DFT results

compound & symmetry & case & functional & remark & result \\
\hline
Ta$_{2}$O$_{5}$ glass & - & reaction Ta-O + H2O → Ta-OH + H-O of one molecule with one Ta-O bond, attack at the Ta of one TaO5 unit, 1.81 Å bond taken as typical, leaving O shared by 2 Ta with a bridging angle of 141° & r²SCAN+rVV10 & not checked against measurements; a learned potential made the glass; other bonds change too; the search is unsure in glasses with a metal & energy of the molecule beside the bond before it reacts (relative to the free gas and the empty glass) -0.36 eV \\
third transition state in the aqueous cleavage of the Si-Si bond of SiH2-Si on an edge of a ten-atom cage cut from silicon and capped with H, as on a (100) face (a cluster model of silicon) by OH⁻ & - & 3 further explicit waters, etchant at 1 mol/L, associative path; at this point: H transfer & B3LYP-D4/C-PCM & - & Si-Si distance (bond to the leaving group) 4.179 Å; magnitude of the imaginary frequency 1403 cm-1 \\
C & Fd-3m & in shear on (111) along [-1-12], other stresses relaxed & r2SCAN & this method missed its lab check; the crystal gives way abruptly & ideal shear strength (first peak of the true stress) 138.2 GPa \\
ferroelectric orthorhombic hafnium(IV) oxide & - & C–Ti defect pair (C$_{\mathrm{O}}$–Ti$_{\mathrm{Hf}}$), minimum-energy configuration at every charge state & DD-r²SCAN & the pair may not be bound; its two charges lie on unlike sites or axes; not checked against measurements & transition level above valence band (-2/-3) 5.36 eV; pressure coefficient of the transition level's height above the valence band (-2/-3) 42 meV/GPa; pressure coefficient of the transition level's depth below the conduction band (-2/-3) -31 meV/GPa \\
bare Ru(0001) surface & - & tetrakis(dimethylamido)hafnium adsorbed on a full inhibitor layer of ethanol (bound by EtOH → C2H5O* + ½ H2; 5.7 per nm²), supercell area 1.57 nm², p$_{gas}$ = 10 Pa & transition-state theory on optB88-vdW//r²SCAN+rVV10 & not checked against measurements; with estimated vibrations & log10 of the equilibrium fractional coverage by the intact molecule, ignoring reactions (250 °C) -8.2 \\
gas-phase ion-pair formation e⁻ + In(CH2SiMe3)Cl2 → In(CH2SiMe3)Cl⁺ + Cl⁻ + e⁻ & - & - & B2GP-PLYP-D3(BJ)//ωB97X-D3(BJ) & not checked against measurements & thermochemical threshold energy at 0 K 6.96 eV \\
antipolar orthorhombic (Pbca) Hf0.5Zr0.5O2 with Ga on 6.25% of the cation sites and F on 3.12% of the anion sites & - & stress-free, one quasi-random Hf15Zr15Ga2O62F2 cell & PBEsol & not checked against measurements & shortest edge of the pseudocubic cell 4.993 Å; middle edge of the pseudocubic cell 5.058 Å; longest edge of the pseudocubic cell 5.222 Å \\
the gas-phase abstraction Rh(acac)3 + H → Rh(CH3C(O)CHC(CH2)O)(acac)2 + H2 & - & acac: acetylacetonate & r²SCAN-D4//ωB97X-D3(BJ) & the same calculation in ωB97M-V missed its lab check on activation energies & activation enthalpy at 298 K (from separated reactants, doublet path) -3.8 kJ/mol \\
amorphous In-Ga-Zn oxide (In:Ga:Zn = 3:1:2) & - & H atom (neighbours In at 1.78 Å (which has 5 O), Ga at 2.16 Å (4 O); nearest O at 2.35 and 2.54 Å) at interstitial H (charge -1; as H on metal; nearest metals In at 1.8 Å, Ga at 2.2 Å, Zn at 2.3 Å, In at 3.1 Å and In at 3.3 Å) & LAK on r²SCAN geometries & such values missed their lab check, which had only other elements; a learned potential made the glass; usually not the lowest form at this charge & quadrupole coupling C_Q of ²H 0.063 MHz; field-gradient asymmetry η 0.12 \\
Si_S in free-standing monolayer 1T-HfS$_{2}$ & - & - & HSE06 & a shallow level, mostly set by the cell's size; depends on the cell's size; one charge is never the lowest in HSE06 (negative U); such values missed their lab check & transition level above valence band (+2/+1) 1.57 eV; transition level below conduction band (+2/+1) 0.62 eV; transition level relative to the vacuum level (+2/+1) -5.49 eV \\
polar orthorhombic (Pca21) HfO2 with Ca on 3.12% of the cation sites and compensating vacancies on 1.56% of the O sites & - & (001) film at +2% biaxial strain, one quasi-random Hf31CaO63 cell, uniform polarization reversal through the tetragonal structure & r²SCAN+rVV10 & the tetragonal structure is no minimum here, so the path may pass by others & mean travel of the anions relative to the cations 0.495 Å; effective charge of an anion over its travel -1.86 e \\
gas-phase dissociative electron attachment e⁻ + Hf(OiPr) → Hf + OiPr⁻ & - & - & CCSD(T)//ωB97X-D3(BJ) & not checked against measurements; an atom's spin-orbit lowering may be too small & thermochemical threshold energy at 0 K 3.61 eV \\
gas-phase reaction Mo(CO)6 → Mo(CO)5 + CO & - & - & a collision-limit estimate on CCSD(T)//PBE0-D3(BJ) with Lindemann falloff & not checked against measurements & log10 of an upper bound on the rate constant in s⁻¹ (300 °C, in 100 Pa of N2) 4.1 \\
extra In atom in FSG dielectric (SiOF) (7% F) & - & net charge 0, mean of per-cell minimum-energy sites & PBEsol on r²SCAN geometries & not checked against measurements; the glass is a bond-switching model & solution energy (against bulk In) 2.53 eV; solution energy (against a free In atom) -0.19 eV \\
amorphous TiO$_{2}$ with 4.1 OH/nm² & - & bis(cyclopentadienyl)dimethylhafnium adsorbed, 1.46 nm² surface unit cell & transition-state theory on HSE06-D3(BJ)//r²SCAN+rVV10 & not checked against measurements; one patch of a glass that a learned potential made & Arrhenius activation energy of molecular desorption (250 °C) 1.25 eV; log10 of the rate constant of molecular desorption in s⁻¹ (150 °C) 3.2; log10 of the rate constant of molecular desorption in s⁻¹ (250 °C) 6.0; log10 of the rate constant of molecular desorption in s⁻¹ (350 °C) 8.0; log10 of the rate constant of molecular desorption in s⁻¹ (450 °C) 9.3 \\
polar o-HfO$_{2}$ with 6.25% of the cations replaced by Gd and 1.56% of the O sites left vacant as compensation & - & (111) film, +2% biaxial strain, one Hf$_{30}$Gd$_{2}$O$_{63}$ SQS & HSE06 on r²SCAN+rVV10 geometries & not checked against measurements; 4f levels left out & computed band gap (counting any defect levels) 5.00 eV \\
amorphous Al2O3 with 7.2 F per nm² & - & surface Al atom (bonded to 2 F and 2 O; 1.0 Å below the surface's top heavy atom) & HSE06 ΔSCF on r²SCAN+rVV10 geometries & its lab check passed, but had no case like this; one small patch, and a learned potential made the glass; the surface is metastable, as it has a lower form; its calibration, in a metal, may not carry over & core-level Al 2p3/2 binding energy (from the vacuum level, calibrated to one measured line) 81.20 eV \\
the reactant complex of the gas-phase protolysis MoH2Cp2 + CH3OH → MoH(CH3O)Cp2 + H2 & - & singlet & ωB97M-V//ωB97X-D3(BJ) & not checked against measurements & enthalpy at 298 K relative to the separated reactants -29.2 kJ/mol \\
GaN(10-10), with one NH2 on each top Ga and one H on each top N & - & reaction N-GaMe2* + NH2 → N-GaMe(CH2)* + NH3 (hydrogen abstraction by a radical; following N-H* + GaMe3 → N-GaMe2* + CH4; the grafted Ga is bonded to one N and one NH2 of the surface), 0.99 nm² cell & RPBE//r²SCAN+rVV10 & not checked against measurements & reaction energy (from the separated reactants to the separated products) -0.42 eV; reaction energy (from the separated reactants to the separated products, at the best site found) -0.46 eV; reaction energy (from the separated reactants to the adsorbed products, before desorption) -0.46 eV; desorption energy of the gaseous product 0.04 eV \\
Mg in place of one Si atom 2.7 Å below the Si-terminated IrSi(011) surface & - & axes b < a < c & BEEF-vdW on rescaled rev-vdW-DF2 geometries & the same calculation in rev-vdW-DF2 missed its lab check on pure metals; reference state: a whole plane shifted sideways, so it may depend on the slab's size & segregation energy (from the like site 4.5 Å deep, negative if this site is favored) -0.47 eV \\
cubic cobalt monosilicide (CoSi) & P2$_{1}$3, no. 198 & nitrogen displaced off-center from the cobalt lattice site & r²SCAN + defect scattering theory & not checked against measurements; only the initial slope, as a whole at.% may add far less & residual resistivity in the dilute limit 992 μΩ cm per at.% \\
amorphous hydrogenated silicon with 10 at.% hydrogen content (simulated as H$_{12}$Si$_{108}$) & - & reaction Si-Si + NH3 → Si-NH2 + H-Si of one molecule with one Si-Si bond, for a typical Si–Si bond of 2.37 Å, with 4 Si neighbors on the attacked atom and 4 on the leaving atom, whose other bonds make angles of 90°, 96° and 116° with this bond & r²SCAN+rVV10 & not checked against measurements; a learned potential made the glass; other bonds change too; some cells of the glass have a lower form & energy of the molecule beside the bond before it reacts (relative to the free gas and the empty glass) 1.95 eV \\
bond-breaking step that turns adsorbed AlHCl2 into adsorbed AlCl2 plus hydrogen adatom on Al/Co-terminated CoAl(110) & - & - & harmonic transition-state theory on r²SCAN+rVV10//rev-vdW-DF2 & the same calculation in rev-vdW-DF2 missed its lab check on barriers; the slab's lower magnetic state isn't used & log10 of the backward rate constant in s⁻¹ (300 °C, per site at unit coverages) 10.9; log10 of the reaction probability per collision from the gas (300 °C) 0.0 \\
cubic intermetallic IrAl & Pm-3m, no. 221 & freestanding 0.64-nm-thick (110)-oriented thin film, 3-layer slab & PBEsol on rescaled r²SCAN geometries & - & density of states at the Fermi level 0.544 states/(eV atom) \\